First-principles data

Compound & Case & Theory & Length of the As-Cl bond before it breaks [Å] \\
\hline
β2(2×4) reconstruction of otherwise bare GaAs(001) & reaction Cl* → Cl(g) (desorption of a radical) at a surface As atom, a neighbouring As bears nothing, the dimer is a top one, 2.55 nm² cell & r2SCAN+rVV10 & 2.19 \\